First-principles data

Calculations on orthorhombic Ti<sub>2</sub>SrBaO<sub>6</sub> (Amm2, No. 38) (ε<sub>biax</sub> = +3% in the (001) plane) with PBEsol yield an elastic strain energy of 22.51 meV per atom and a mean in-plane stress (negative in compression) of 9.499 GPa. Calculations on orthorhombic Si<sub>3</sub>Ge<sub>2</sub>C<sub>3</sub> (Cmm2, No. 35) (ε<sub>biax</sub> = +1.5% in the (001) plane) with GFN1-xTB (tight binding) yield an elastic strain energy of 4.304 meV per atom and a mean in-plane stress (negative in compression) of 3.201 GPa. Calculations on B20 SnRh (under uniaxial strain of +1% in the [110] direction, other dimensions fixed) with PET-MAD-S 1.6 (machine-learned potential) yield an elastic strain energy of 1.113 meV per atom and a uniaxial stress σ (positive in tension) of 2.017 GPa. With r2SCAN, we obtain for a sheet of C (+0.8% biaxial strain in its plane) an elastic strain energy of 4.236 meV per atom and an average in-plane stress σ<sub>2D</sub> (+ tensile, − compressive) of 3.307 N/m. Calculations on orthorhombic TaAgCs<sub>2</sub>S<sub>4</sub> (Fddd, No. 70) (+1% axial strain in the [001] direction) with MACE-MPA-0 (machine-learned potential) yield an elastic strain energy of 0.196 meV per atom and a uniaxial stress σ (positive in tension) of 0.179 GPa. Calculations on MnP-type FeAs (Pnma, No. 62) (ε<sub>biax</sub> = +2.4% in the (010) plane) with MACE-MPA-0 (machine-learned potential) yield an elastic strain energy of 7.254 meV per atom and a mean in-plane stress (negative in compression) of 3.666 GPa. With PBEsol, we obtain for rhombohedral AlIn<sub>6</sub>As<sub>4</sub>Sb<sub>3</sub> (R3m, No. 160) (ε<sub>biax</sub> = +1% in the (0001) plane) an elastic strain energy of 1.969 meV per atom and a mean in-plane stress (negative in compression) of 1.004 GPa. Calculations on orthorhombic Tl<sub>2</sub>Cs<sub>2</sub>Br<sub>3</sub>Cl<sub>3</sub> (Fmm2, No. 42) (+0.8% axial strain in the [010] direction) with r2SCAN yield an elastic strain energy of 0.172 meV per atom and a uniaxial stress σ (positive in tension) of 0.259 GPa. With PBE+D3(BJ), we obtain for rhombohedral ZnCdSe<sub>2</sub> (R3m, No. 160) (ε<sub>biax</sub> = +1.5% in the (0001) plane) (remark: doubtful: it includes the strain energy of another functional's geometry) an elastic strain energy of 2.383 meV per atom. With r2SCAN+D3(BJ), we obtain for tetragonal LiBGeO<sub>4</sub> (I-4, No. 82) (ε<sub>biax</sub> = +2.4% in the (001) plane) an elastic strain energy of 4.872 meV per atom and a mean in-plane stress (negative in compression) of 3.293 GPa. Calculations on orthorhombic Ba<sub>3</sub>B<sub>2</sub>As<sub>4</sub> (P2<sub>1</sub>2<sub>1</sub>2<sub>1</sub>, No. 19) (ε<sub>biax</sub> = +2% in the (010) plane) with SevenNet-l3i5+D3(BJ) (machine-learned potential) yield an elastic strain energy of 2.753 meV per atom and a mean in-plane stress (negative in compression) of 0.599 GPa. Calculations on Zn2SiO4 (I-42d) (+2.25% shear strain between [110] and [001]) with PBE yield an elastic strain energy of 1.246 meV per atom and a shearing stress of 1.502 GPa. With PET-OMAD-S (machine-learned potential), we obtain for orthorhombic Mo<sub>4</sub>V (Fmmm, No. 69) (-1.5% axial strain in the [100] direction) an elastic strain energy of 3.355 meV per atom and a uniaxial stress σ (positive in tension) of -4.823 GPa. Calculations on Mn6RuPtN2 (P4/mmm) (+1.5% biaxial strain in the (001) plane, other dimensions held) with MACE-MPA-0 (machine-learned potential) yield an elastic strain energy of 5.011 meV per atom and a mean in-plane stress (negative in compression) of 4.571 GPa. With PET-OMat-S (machine-learned potential), we obtain for trigonal Cd<sub>8</sub>S<sub>3</sub>Te<sub>5</sub> (P3m1, No. 156) (under uniaxial strain of +2% in the [0001] direction, other dimensions fixed) an elastic strain energy of 2.687 meV per atom and a uniaxial stress σ (positive in tension) of 1.318 GPa. Calculations on orthorhombic AlMo<sub>2</sub>W (Ama2, No. 40) (-2.4% axial strain in the [001] direction) with EAM (force field) yield an elastic strain energy of 7.965 meV per atom and a uniaxial stress σ (positive in tension) of -6.356 GPa. Calculations on zinc-blende InP (F-43m, No. 216) (under uniaxial strain of +1.5% in the [110] direction, other dimensions fixed) with Vashishta (force field) yield an elastic strain energy of 2.026 meV per atom and a uniaxial stress σ (positive in tension) of 1.690 GPa. Calculations on CaMg2Sb2 (P-3m1) (-1.5% biaxial strain in the (0001) plane) with PBEsol yield an elastic strain energy of 3.980 meV per atom and a mean in-plane stress (negative in compression) of -1.538 GPa. With PET-OMat-S (machine-learned potential), we obtain for trigonal AlGa<sub>5</sub>P<sub>6</sub> (P3m1, No. 156) (ε<sub>biax</sub> = -0.5% in the (0001) plane) an elastic strain energy of 0.550 meV per atom and a mean in-plane stress (negative in compression) of -0.889 GPa. Calculations on In2GaPSb2 (Imm2) (+5.4% shear strain between [100] and [001]) with PBE yield an elastic strain energy of 8.874 meV per atom and a shearing stress of 1.718 GPa. With PBE, we obtain for K2BaSi4 (Ima2) (+1.5% biaxial strain in the (001) plane, other dimensions held) an elastic strain energy of 1.919 meV per atom and a mean in-plane stress (negative in compression) of 0.632 GPa. With PBE, we obtain for kesterite-type SnZnCu<sub>2</sub>S<sub>4</sub> (under uniaxial strain of +1.5% in the [001] direction, other dimensions fixed) an elastic strain energy of 1.272 meV per atom and a uniaxial stress σ (positive in tension) of 1.307 GPa. With MACE-MPA-0 (machine-learned potential), we obtain for trigonal AlInN<sub>2</sub> (P3m1, No. 156) (+1% axial strain in the [0001] direction) an elastic strain energy of 1.232 meV per atom and a uniaxial stress σ (positive in tension) of 2.993 GPa. With LDA, we obtain for monoclinic ZrHf<sub>3</sub>O<sub>8</sub> (C2/m, No. 12) (-3% biaxial strain parallel to (001), zero out-of-plane strain) an elastic strain energy of 38.69 meV per atom and a mean in-plane stress (negative in compression) of -16.21 GPa.